Computed values

Task: estimate the PBE0-D3(BJ)/SMD//B3LYP-D4 result for the reaction of the F⁻ anion with the silicon nitride model compound Si(NH2)3-NH2 to break the Si–N bond under aqueous conditions (2 further explicit waters, etchant at 1 mol/L, associative path) (remark: this method missed its lab check; the change with temperature is unreliable; ωB97M-V's Si-N barriers are far below those from measured etch rates).
Answer: log10(k_Eyring/s⁻¹) per bond at 80 °C with 1 mol/L etchant 1.0

Q: What does LC-ωPBE-D3(BJ)/SMD//B3LYP-D4 give for the aqueous cleavage of the In-As bond of In(OH)2(H2O)-AsH2 (a cluster model of InAs) by OH⁻ (1 further explicit water, etchant at 1 mol/L, hydrolysis) (remark: this method missed its lab check; the change with temperature is unreliable; the metal has fewer neighbors than in many solids, so may react far more easily than its film; the metal may hold too few waters; with so few waters the barrier may be far off; ωB97M-V's barriers on metals are below measured ones)?
A: The log10(k_Eyring/s⁻¹) per bond at 80 °C with 1 mol/L etchant is -2.6.

Task: estimate the DLPNO-CCSD(T)/CBS//B3LYP-D4 plus ωB97M-V/SMD solvation result for the oxidative attack of H2O2 together with HF on the Si–Si bond of the silicon model cluster SiH(OH)2-SiH3 in water (3 further explicit waters, etchant at 1 mol/L, its parts already together, multistep oxidation) (remark: this method missed its lab check; the change with temperature is unreliable).
Answer: log10(k_Eyring/s⁻¹) per bond at 80 °C with 1 mol/L pre-associated etchant -1.9

Task: estimate the PBE0-D3(BJ)/SMD//B3LYP-D4 result for the cleavage of the Si–Si bond in the Si cluster model Si(OH)3-Si(SiH3)3 by aqueous F⁻ (3 further explicit waters, etchant at 1 mol/L, associative path) (remark: this method missed its lab check; the change with temperature is unreliable).
Answer: log10(k_Eyring/s⁻¹) per bond at 80 °C with 1 mol/L etchant 4.0

Q: What does r2SCAN-D4/SMD//B3LYP-D4 give for the aqueous cleavage of the Si-N bond of Si(NHSiH3)3-NH2 (a cluster model of silicon nitride) by NH3 (3 further explicit waters, etchant at 1 mol/L, associative path) (remark: this method missed its lab check; the change with temperature is unreliable; ωB97M-V's Si-N barriers are far below those from measured etch rates)?
A: The log10(k_Eyring/s⁻¹) per bond at 80 °C with 1 mol/L etchant is 1.3.

Q: What does ωB97M-V/C-PCM//B3LYP-D4 give for the wet chemical oxidation of the Si-Ge bond in SiGe (cluster model SiH(OH)2-GeH3) by aqueous H2SO5 (3 further explicit waters, etchant at 1 mol/L, its parts already together, multistep oxidation) (remark: this method missed its lab check; the change with temperature is unreliable; ωB97M-V's barriers for Ge and SiGe are far above those from measured etch rates)?
A: The log10(k_Eyring/s⁻¹) per bond at 80 °C with 1 mol/L pre-associated etchant is -1.2 and the log10(k_Eyring/s⁻¹) per bond at 130 °C with 1 mol/L pre-associated etchant is -0.6.

Q: What does r2SCAN-D4/SMD//B3LYP-D4 give for the aqueous cleavage of the Si-H bond of Si-H on the dimer of a nine-atom cage cut from Si(100) and capped with H (a cluster model of silicon) by F⁻ (3 further explicit waters, etchant at 1 mol/L, associative path) (remark: this method missed its lab check; the change with temperature is unreliable)?
A: The log10(k_Eyring/s⁻¹) per bond at 80 °C with 1 mol/L etchant is -6.0.

Task: estimate the LC-ωPBE-D3(BJ)/SMD//B3LYP-D4 result for the GeF3-OSiH3 + H3O⁺ acid hydrolysis reaction (aqueous, Ge-O cleavage, SiGe oxide cluster model) (3 further explicit waters, etchant at 1 mol/L, associative path) (remark: this method missed its lab check; the change with temperature is unreliable).
Answer: log10(k_Eyring/s⁻¹) per bond at 80 °C with 1 mol/L etchant 3.8 and log10(k_Eyring/s⁻¹) per bond at 160 °C with 1 mol/L etchant 3.4

Task: estimate the DLPNO-CCSD(T)/CBS//B3LYP-D4 plus ωB97M-V/SMD solvation result for the aqueous cleavage of the Si-Si bond of SiH2(NH2)-SiH3 (a cluster model of silicon-rich nitride) by HF2⁻ (3 further explicit waters, etchant at 1 mol/L, associative path) (remark: this method missed its lab check; the change with temperature is unreliable).
Answer: log10(k_Eyring/s⁻¹) per bond at 80 °C with 1 mol/L etchant 4.4

Q: What does r2SCAN-D4/SMD//B3LYP-D4 give for the aqueous cleavage of the Si-O bond of Si(OH)3-OPO(OH)2 (a cluster model of phosphosilicate glass) by OH⁻ with N(CH3)4⁺ (3 further explicit waters, etchant at 1 mol/L, its parts already together, associative path) (remark: this method missed its lab check; the change with temperature is unreliable)?
A: The log10(k_Eyring/s⁻¹) per bond at 80 °C with 1 mol/L pre-associated etchant is 5.0.

Q: What does ωB97M-V/C-PCM//B3LYP-D4 give for the In-O bond-breaking step in wet etching of In2O3 (modeled by the InCl2(H2O)-OIn(OH)2(H2O) cluster) by liquid water (3 further explicit waters, in pure water, hydrolysis) (remark: this method missed its lab check; the change with temperature is unreliable; the metal has fewer neighbors than in many solids, so may react far more easily than its film; the metal may hold too few waters; ωB97M-V's barriers on metals are below measured ones; forms with a further bridge, which can be much lower, were left out)?
A: The common logarithm of the transition-state theory (TST) rate per bond per second in pure water at 80 °C is 7.5 and the common logarithm of the transition-state theory (TST) rate per bond per second in pure water at 160 °C is 8.6.

Q: What does r2SCAN-D4/SMD//B3LYP-D4 give for cleavage of the Si-H bond of Si(OSiH3)(SiH3)2-H by H2O with NH3 assistance in water (model of the native oxide of Si) (3 further explicit waters, etchant at 1 mol/L, associative path) (remark: this method missed its lab check; the change with temperature is unreliable)?
A: The log10(k_Eyring/s⁻¹) per bond at 80 °C with 1 mol/L etchant is 4.2.

Q: What does ωB97M-V/C-PCM//B3LYP-D4 give for the aqueous cleavage of the Si-O bond of Si(OH)3-OB(OH)2 (a cluster model of borosilicate glass) by HF with H3PO4 (3 further explicit waters, etchant at 1 mol/L, its parts already together, associative path) (remark: this method missed its lab check; the change with temperature is unreliable)?
A: The log10(k_Eyring/s⁻¹) per bond at 80 °C with 1 mol/L pre-associated etchant is 1.2 and the log10(k_Eyring/s⁻¹) per bond at 160 °C with 1 mol/L pre-associated etchant is 1.4.

Q: What does ωB97M-V/C-PCM//B3LYP-D4 give for the aqueous cleavage of the Si-O bond of Si(OH)3-OAl(OH)3⁻ (a cluster model of a silicate of Al) by HF with H3O⁺ (3 further explicit waters, etchant at 1 mol/L, its parts already together, associative path) (remark: this method missed its lab check; the change with temperature is unreliable; the metal has fewer neighbors than in many solids, so may react far more easily than its film; the metal may hold too few waters; forms with a further bridge, which can be much lower, were left out)?
A: The log10(k_Eyring/s⁻¹) per bond at 80 °C with 1 mol/L pre-associated etchant is 4.2.

Task: estimate the LC-ωPBE-D3(BJ)/SMD//B3LYP-D4 result for the aqueous cleavage of the Si-O bond of SiF-O at a corner of the prism Si6O9, on the edge between its two triangles, whose other corners bear H (a cluster model of SiO2) by HF2⁻ (3 further explicit waters, etchant at 1 mol/L, associative path) (remark: this method missed its lab check; the change with temperature is unreliable).
Answer: log10(k_Eyring/s⁻¹) per bond at 80 °C with 1 mol/L etchant 4.8

Q: What does LC-ωPBE-D3(BJ)/SMD//B3LYP-D4 give for aqueous-phase scission of the titanium–oxygen bond in Ti(OH)3-OTi(OH)3 (a molecular model for TiO2) by the HF2⁻ ion (6 further explicit waters, etchant at 1 mol/L, a path on which the metal first binds the new group) (remark: this method missed its lab check; the change with temperature is unreliable; a lower path may exist; the metal has fewer neighbors than in many solids, so may react far more easily than its film; the metal may hold too few waters; ωB97M-V's barriers on metals are below measured ones; forms with a further bridge, which can be much lower, were left out)?
A: The log10(k_Eyring/s⁻¹) per bond at 80 °C with 1 mol/L etchant is 8.4.